Calculated properties

| Compound | Space group | Functional | Incompressibility [GPa] | experimental value |
|---|---|---|---|---|
| Ga2As2HBr | R3m | r2SCAN+rVV10 | 39 | - |
| willemite-II Si3N4 | I-43d | r2SCAN | 274 | Si3N4 (phase not stated): bulk modulus = 235 GPa (ceramic) |
| BaGe2As2 | P42mc | r2SCAN | 49 | - |
| MoGa2N4 | R-3 | r2SCAN | 164 | - |
| ZnSb2 | P41212 | r2SCAN | 45 | - |
| NiNdGe2 | Cmcm | r2SCAN | 106 | - |
| Hf3OS5 | Cm | r2SCAN+rVV10 | 39 | - |
| AuK4I3 | Cmmm | r2SCAN+rVV10 | 14 | - |
| CuTaSi | P-62m | r2SCAN | 204 | - |
| AlZrMg2B8 | P6/mmm | r2SCAN | 180 | - |
| MnP-type PtGe | - | r2SCAN | 160 | - |
| Ta2Bi4PbO11Te | Pmc21 | r2SCAN | 67 | - |
| ZrScSb2 | Pmma | r2SCAN+rVV10 | 85 | - |
| Rb2TeSeS | Cc | r2SCAN+rVV10 | 19 | - |
| RbGeI3 | Pna21 | r2SCAN+rVV10 | 13 | - |
| CaBa4Sb3O12 | Im-3m | r2SCAN | 132 | - |